First-principles data

rev-vdW-DF2 run on H2_ad on the NiAl(110) facet terminated by both Al and Ni and already bearing O adatoms at an areal density of 8.5 nm⁻², 0.94 nm² cell finished: H-H bond length of the adsorbed species = 0.75 Å
rev-vdW-DF2 run on H2_ad on the Si-terminated (112) facet of tetragonal MoSi2 in the presence of 12.1 preadsorbed silicon atoms per nm², 1.24 nm² cell finished: H-H bond length of the adsorbed species = 0.75 Å